## a bilayer of MoSSe (S-Mo-Se from the bottom) on MoSSe (Se-Mo-S from the bottom) sliding from AbA BcB to AbA CaC stacking, under a vertical pressure of 2 GPa, sites lettered from the bottom, anions in capitals
LDA results
remark: not checked against measurements
single-layer 2D elastic constant C11: 135.2 N/m
single-layer 2D elastic constant C12: 29.4 N/m